gallium mononitride (GaN), Mn-on-Ga substitution next to a Zn-on-Ga substitution, charge +1, spin 1, about Cs symmetry, nucleus: Ga with 4 N at 1.92 to 2.03 Å, 3.2 Å from the atom with the most spin, mean of 2 alike; r²SCAN on HSE06 geometries; ⁶⁹Ga quadrupole coupling constant 24.7 MHz; Voronoi spin population of the atom 0.009 electrons